{"compound": "C_i near the interface of nitrided SiO2 with polar-face 4H-SiC", "system": "5.4 Å into the 4H-SiC from interface 2, the C face, (000-1), of 4H-SiC against nitrided SiO2, bonded to 1 C + 2 Si at charge +2, bonded to 4 Si at charge -2", "method": "r²SCAN", "remark": "one site in one model; the defect moves or rebonds away from this site; its depth differs with its charge; the same calculation in HSE06 missed its lab check", "effective correlation energy U (negative for negative-U behavior), charge state -1 [eV]": 0.19}